Calculated properties

Ta11TcGe24 (C2) by r²SCAN → V/N 16 Å^3/atom
InH2F5 (P21/m) by HSE06+D3 → computed band-gap energy 7.2 eV
Y11GaW12O48 (P1) by r2SCAN+U → V/N 13 Å^3/atom
ScTc2 (Fd-3m) by r²SCAN → net spin moment 0.0 μB/atom
Sr3GeSi2O9 (C2/c) by r2SCAN+rVV10 → compression modulus 80 GPa
DyRh2Ge2 (I4/mmm) by r²SCAN → shear modulus of elasticity 72 GPa, modulus of elasticity in tension 185 GPa
BaB2O4 (C2/c) by r2SCAN+rVV10 → crystal density 3.84 g/cm³, energy relative to the most stable decomposition products 38 meV per atom, E_coh per atom 6.66 eV/atom [expt.: BaB2O4 (β, R3c): density 3.849 g/cm³]
NaCu3S2 (I-42d) by r²SCAN → V/N 17 Å^3/atom
CuNbO4 (I41md), neutral point defect V_O by r²SCAN → M_tot(with vacancy) − M_tot(pristine) 0.00 μ_B
NaW3CN3 (P-3m1) by r²SCAN → ΔH_f -0.5 eV/atom
Nb7Ru6B8 (Pm) by r²SCAN → V/N 12 Å^3/atom
Cd2Al2C(01-12) (R-3m) by r²SCAN → E_vac − E_F 4.2 eV
scheelite LuNbO4 by r²SCAN → ΔH_f -3.4 eV/atom
SrThSb (I4/mmm) by r2SCAN+rVV10 → net spin moment 0.0 μB/atom
Zr3SnC2 (P63/mmc) by r²SCAN → V/N 16 Å^3/atom
TaNb (P4/nmm), (212) surface by r²SCAN → surface energy per unit area 2.7 J m⁻²